tetragonal Ni2SrP4 (No. 139) was studied in DFT-r2SCAN, where its shear modulus equals 50 GPa and its Young's modulus equals 130 GPa.
Within DFT-r2SCAN, orthorhombic Al4Ga3Sb7 (No. 44) is found to have a density of 4.75 g/cm³, an energy above competing phases of 1 meV/atom and a cohesive energy of 3.16 eV/atom.
Li2BeO2 (I-42d) was studied in DFT-r2SCAN, where its shear modulus equals 82 GPa and its Young's modulus equals 197 GPa.
orthorhombic AuAgTi (No. 62) was studied in DFT-r2SCAN, where its shear modulus equals 52 GPa and its Young's modulus equals 139 GPa.